According to DSH, MoWSTe2Se (Pm) has a calculated Eg of 1.41 eV.

According to r2SCAN+SOC, the point defect Ta_Sc in Sc2TiRh5B2 (scandium titanium rhodium boride) (P4/mbm) (1 in every 8 substituted) has a density of states within about 0.4 eV of the Fermi energy of 0.367 states/eV per atom.

According to PET-OMat-S (machine-learned potential), the (010) surface of PbSn2Te3 (Immm) (9.5 Å film) has a surface formation energy of 0.17 J m⁻².

At the WC level, Al3GaAsPSb2 (Cm) (remark: doubtful: it includes the strain energy of another functional's geometry) shows a mixing enthalpy with respect to Cm GaAl3As2Sb2 and Cm GaAl3P2Sb2 of -2.924 meV per atom.

According to DFT-LDA, the (0001) surface of Fe4CoAl2 (R-3m) (11.5 Å film) (remark: doubtful: it includes the strain energy of another functional's geometry) has a surface formation energy of 3.37 J m⁻².

At the SevenNet-l3i5+D3(BJ) (machine-learned potential) level, ZnHgGe2P3As (P1) shows an isotropic aggregate VS of 2.098 km s⁻¹ and an elastic-constant Debye temperature TD of 251.4 K.

According to HSE06 hybrid DFT, Sr2CuB2O6 (P21/c) (remark: doubtful) has a calculated widest gap in the density of states around EF of 3.767 eV.

According to mBEEF, a neutral H interstitial in CaCuSb (P63/mmc) (24-atom cell) (remark: doubtful: the average over energy may be far from the value at the Fermi level itself, and can even change the other way) has a density of states within about 0.4 eV of the Fermi energy of 0.165 states/eV per atom.

According to MACE-MPA-0 (machine-learned potential), the point defect In_As[0] (site 6 of 7) in In5Al2As7 (indium aluminum arsenide) (P1) (28-atom supercell, elemental reference states) has a defect formation enthalpy ΔHf of 1.77 eV.

At the MS-PBEl level, intermetallic Ru3NiAl4 (I4/mmm) (remark: doubtful) shows a density of states within about 0.4 eV of the Fermi energy of 0.422 states/eV per atom.

At the HISS level, the point defect V_C[0] (site 2 of 4) in NbTi5C6 (niobium titanium carbide) (P2/m) (supercell of 24 atoms) shows a density of states within about 0.4 eV of the Fermi energy of 0.186 states/eV per atom.

At the r2SCAN meta-GGA level, vanadium at the Cr position in Sc2CrH6 (scandium chromium hydride) (Fm-3m) (1 in every 4 substituted) shows a M_tot per cell of 1 Bohr magnetons.

According to HSE06+D3(BJ), the point defect Te_Pt[0] (site 4 of 4) in Pt2Se3Te (P3m1) (36-atom supercell, elemental reference states) (remark: doubtful: it includes the strain energy of another functional's geometry) has a defect formation enthalpy ΔHf of 1.60 eV.

According to HSE06 hybrid DFT, the point defect In_i[0] in intermetallic RhIn4 (P2/m) (supercell of 30 atoms) has a density of states within about 0.4 eV of the Fermi energy of 0.421 states/eV per atom.

According to WC, TiPdAu2 (Pmmn) (remark: doubtful: it includes the strain energy of another functional's geometry) has a ΔHf of -0.47 eV/atom.

According to r2SCAN+SOC, the point defect Zr_Hf in HfTaGe (hafnium tantalum germanide) (I4/mmm) (with 10% zirconium) has a density of states within about 0.4 eV of the Fermi energy of 0.433 states/eV per atom.